Calculated properties

tetragonal AlGa₂Ru (#102) / r2SCAN meta-GGA / E_form: -0.45 eV atom⁻¹
orthorhombic Mg₂Zn (#58) / r2SCAN meta-GGA / E_form: 0.00 eV atom⁻¹
orthorhombic Ca₂Co₃N₃Sr (#47) / r2SCAN meta-GGA / E_form: -0.67 eV atom⁻¹
L12 TiIr3 (Pm-3m) / r2SCAN meta-GGA / E_form: -0.79 eV atom⁻¹
orthorhombic CuC₅O₂N₂H₃Br (#26) / r²SCAN+rVV10 / E_form: -0.26 eV atom⁻¹
monoclinic CrF₃O₃RbV (#9) / r²SCAN+U / E_form: -2.74 eV atom⁻¹
monoclinic Ga₃In₂O₇ (#12) / r2SCAN meta-GGA / E_form: -1.90 eV atom⁻¹
tetragonal AgAuBeGeTe₄ (#82) / HSE06+D3 / E_form: -0.13 eV atom⁻¹
orthorhombic IrRe₇ (#51) / r2SCAN meta-GGA / E_form: -0.11 eV atom⁻¹
cubic C₃NNbTi₃ (#221) / r2SCAN meta-GGA / E_form: -1.17 eV atom⁻¹
orthorhombic B₃FeMnMo₂ (#63) / r2SCAN meta-GGA / E_form: -0.40 eV atom⁻¹
trigonal GaNi₂Zn₂ (#164) / r2SCAN meta-GGA / E_form: -0.23 eV atom⁻¹
Y2CTe (Fd-3m) / r2SCAN meta-GGA / E_form: -1.01 eV atom⁻¹
tetragonal AlAs₄CuGeSi (#82) / HSE06 hybrid DFT / E_form: -0.23 eV atom⁻¹
tetragonal FN₄Sc₅ (#87) / r2SCAN meta-GGA / E_form: -2.29 eV atom⁻¹
monoclinic HfO₇P₂ (#14) / r2SCAN meta-GGA / E_form: -2.87 eV atom⁻¹